[DFT (PBE)] CeRuSi (P4/nmm): largest atomic magnetic moment = 0.53 μB, μ0M = 0.00 T, unsigned degree of spin polarisation at EF = 0.0 %, FM stabilisation energy against the most favourable competing order = -4 meV per magnetic atom
[DFT (PBE)] SmCu2Ge2 (No. 139) (remark: 4f moments left out): magnetic moment per atom = 0.0 Bohr magnetons per atom
[HSEsol] cubic rubidium antimonide: mean atomic volume = 41 Å³ per atom
[r2SCAN+D3] bromine (No. 139): E_form = 0.2 eV per atom
[DFT (PBE)] Yb2GaTaO6 (No. 14): calculated density = 9.67 g/cm^3, decomposition energy (negative if stable) = 3 meV/atom, cohesive energy = 5.98 eV per atom
[hybrid DFT (HSE06)] RbCoO2 (No. 33): largest atomic magnetic moment = 2.80 μB, μ0M = 0.00 T, FM stabilisation energy against the most favourable competing order = -244 meV per magnetic atom
[hybrid DFT (HSE06)] MnMoO4 (F-43m): calculated smallest valence-to-conduction band separation at the same k-point = 4.26 eV
[DFT (PBE)] U3IrPt2Sn3 (No. 174): largest atomic magnetic moment = 2.21 μB, μ0M = 0.46 T, unsigned degree of spin polarisation at EF = 84 %, FM stabilisation energy against the most favourable competing order = 33 meV per magnetic atom
[DFT (r2SCAN)] Ba4Gd2Co2O11 (No. 5): E_form = -2.6 eV per atom
[DFT (r2SCAN)] YPt2Al (No. 166): calculated density = 11.01 g/cm^3, cohesive energy = 5.96 eV per atom, density of states at the Fermi energy = 0.50 per eV per atom
[DFT (r2SCAN)] LiCr2VO6 (No. 146): largest atomic magnetic moment = 2.27 μB, μ0M = 0.00 T, FM stabilisation energy against the most favourable competing order = -1 meV per magnetic atom
[r2SCAN+rVV10] Ca2C6S (R-3m): calculated density = 2.47 g/cm^3, cohesive energy = 6.53 eV per atom, density of states at the Fermi energy = 0.15 per eV per atom
[DFT (r2SCAN)] Rb2Li2GeO4 (P-1): E_form = -2.0 eV per atom
[r2SCAN+U] vanadium(III) oxyhydroxide (No. 7): calculated density = 4.19 g/cm^3, decomposition energy (negative if stable) = 13 meV/atom [measured: VO(OH) (montroseite, Pnma): density 4 g/cm³]
[r2SCAN+U] Na3Co2O5 (No. 12): largest atomic magnetic moment = 0.95 μB, μ0M = 0.00 T, FM stabilisation energy against the most favourable competing order = -8 meV per magnetic atom
[DFT (r2SCAN)] cubic perovskite EuPdH3: B0 = 95 GPa